dehydrated amorphous SiO2 surface exposing strained silicon atoms and bearing 1.4 free OH groups per square nanometer, S atom (in CH3O3S; bonded to 3 O and C) of reacted MeSO3H (split into CH3O3S (on Si) and H (on O)), coverage 0.69 per nm² | r²SCAN on r²SCAN+rVV10 geometries (remark: one small patch, and a learned potential made the glass; the surface is metastable, as it has a lower form; other products may be lower) | ground-state Bader charge of S: 3.15 e | final-state Bader charge of S, including the core-hole charge: 2.33 e | number of electrons gained by the adsorbate on core-hole formation from Bader analysis, which overestimates the charge transfer: 0.09
hydroxylated α-Al2O3(0001) termination with 15.3 μ-OH/nm², S atom (in CH3O3S; bonded to 3 O and C; accepting 2 H bonds from O) of the adsorbed product of the step OH* + MeSO3H → O3SMe* + H2O, coverage 0.73 per nm² | r²SCAN on r²SCAN+rVV10 geometries (remark: the product may have lower forms) | ground-state Bader charge of S: 3.20 e | final-state Bader charge of S, including the core-hole charge: 2.34 e | number of electrons gained by the adsorbate on core-hole formation from Bader analysis, which overestimates the charge transfer: 0.13
2H-MoS2 (space group P63/mmc), interstitial H, 2H polytype, at the measured lattice, charge +1, atom: S with 1 H at 1.37 Å and 3 Mo at 2.37 Å, 1.4 Å from the defect | r²SCAN | ground-state Bader charge of S: -0.50 e | Bader charge difference Δq of S (defective minus pristine crystal): 0.12 e
pristine p(2×2)-reconstructed Si(100) with buckled dimers, S atom (in FS; bonded to F, and to Si of the surface) of reacted SF4 (split into FS (on Si) and 3 × F (on Si)), coverage 0.85 per nm² | r²SCAN on r²SCAN+rVV10 geometries (remark: other products may be lower; less sure, as electrons probably drifted into a level that the hole pulls down) | final-state Bader charge of S, including the core-hole charge: 0.12 e | number of electrons gained by the adsorbate on core-hole formation from Bader analysis, which overestimates the charge transfer: 0.53